We ran r2SCAN on a random alloy of Gd0.5Y1.5Ti2O7 (Fd-3m) and found that its mean sizes of spin moments in atomic spheres (Gd) is 6.83 μB. When a random mixed crystal of Ni$_x$Cr$_{1-x}$O (x = 0.625) (No. 225) is calculated with r2SCAN+U (remark: The cell didn't keep the structure that is given, since it was strained by 10%, so its values are those of a distorted form), the mean sizes of spin moments in atomic spheres (Ni) is 1.59 μB, the mean sizes of spin moments in atomic spheres (Cr) is 2.91 μB and the mean sizes of spin moments in atomic spheres (O) is 0.06 μB. We ran r2SCAN on a random mixed crystal of CuAl$_x$Fe$_{1-x}$S$_2$ (x = 0.5) (No. 122) and found that its mean sizes of spin moments in atomic spheres (Fe) is 3.41 μB. When a random mixed crystal of (Ni$_x$Co$_{1-x}$)$_2$GeO$_4$ (x = 0.75) (No. 227) is calculated with r2SCAN+U, the mean sizes of spin moments in atomic spheres (Co) is 2.61 μB, the mean sizes of spin moments in atomic spheres (Ni) is 1.70 μB and the mean sizes of spin moments in atomic spheres (O) is 0.07 μB. We ran r2SCAN+rVV10 on a random alloy of Mo0.5Nb0.5Se2 (P63/mmc) and found that its mean sizes of spin moments in atomic spheres (Mo) is 0.19 μB and its mean sizes of spin moments in atomic spheres (Nb) is 0.18 μB. We ran r2SCAN on a random alloy of Ir0.746Co0.254 (Fm-3m) and found that its mean sizes of spin moments in atomic spheres (Ir) is 0.13 μB and its mean sizes of spin moments in atomic spheres (Co) is 1.98 μB. We ran r2SCAN on a random mixed crystal of Hf$_x$Np$_{1-x}$N (x = 0.733) (No. 225) and found that its mean sizes of spin moments in atomic spheres (Np) is 2.63 μB. We ran r2SCAN on a random alloy of Cu2Zn0.75Mn0.25SiSe4 (Pmn21) and found that its mean sizes of spin moments in atomic spheres (Mn) is 4.25 μB.